formula & system & functional & remark & result \\
\hline
slab of Si(001) with an otherwise unterminated 2×1 surface & band of the Si-H stretch of SiH bonded to three Si (one mode per cell) at the reacting site after the step SiH2* → SiH* + H* (bridging neighbouring atoms of two dimers in one row (Si and Ge)), lateral cell size 2.4 nm² & r2SCAN+rVV10 & the product may have lower forms & mean bond distance of the stretching bonds 1.492 Å; k$_{∥}$ (Cartesian, interatomic, along the bond) 16.1 eV/Å² \\
a-SiO$_{2}$ (4.1 OH/nm²) & band of the symmetric C-H stretch of CH3 bonded to N (2 modes per cell) at the reacting site after the step O-H* + O-Hf(NEtMe)3* → (O)2Hf(NEtMe)2* + HNEtMe (earlier: Hf(NEtMe)4 binds at O-H and loses NEtMe as HNEtMe), lateral cell size 1.5 nm² & GGA-PBEsol & one small patch, and a learned potential made the glass; the product may have lower forms & mean bond distance of the stretching bonds 1.110 Å \\